First-principles data

ZrF<sub>4</sub> in the amorphous phase, reaction Zr* + 4 F* + 4 CH4(g) → Zr vacancy + Zr(CH3)4(g) + 4 HF(g) at a top Zr atom (originally bonded to 6 F), lateral cell area of 1.39 nm² by r2SCAN+rVV10 (remark: this method missed its lab check on which materials etch; one site of one small amorphous model) => overall reaction energy per atom removed 12.98 eV
Mg in place of one Rh atom 2.2 Å below the stepped Rh(211) surface by r2SCAN+rVV10 on rescaled rev-vdW-DF2 geometries (remark: the same calculation in rev-vdW-DF2 missed its lab check on pure metals; the slab may have a lower magnetic state) => substitution energy (Mg taken from solid Mg, Rh returned to solid Rh) -1.10 eV, segregation energy (from the like site 4.5 Å deep, negative if this site is favored) -0.51 eV